wurtzite Al0.75Sc0.25N with La on 16.7% of the cation sites, (0001) film at 0% biaxial strain, one quasi-random Al28Sc12La8N48 cell / HSE06 on r2SCAN+rVV10 geometries (remark: this method missed its lab check) / theoretical band gap (counting any defect levels) 3.28 eV
layered hexagonal (held flat) Ga0.75Sc0.25N with La on 8.33% of the cation sites, stress-free, one quasi-random Ga32Sc12La4N48 cell / HSE06 on r2SCAN+rVV10 geometries (remark: this method missed its lab check) / theoretical band gap (counting any defect levels) 2.40 eV
Hf-doped rutile TiO2 (1 Hf replacing Ti in 8 formula units), (110) layer biaxially strained by +2%, C2/m space group / DD-PBE0 on r2SCAN+rVV10 geometries (remark: not checked against measurements; for one orientation of the dopants; its symmetry isn't settled) / theoretical band gap 3.34 eV
wurtzite AlN co-doped with Ca on 4.17% of cation sites and O on 4.17% of anion sites, no applied stress, one quasirandom Al46Ca2N46O2 supercell, lowest-energy route found for polarity inversion of 48 f.u., path unconstrained / HSE06 on r2SCAN+rVV10 geometries / theoretical band gap (at the transition state) 4.74 eV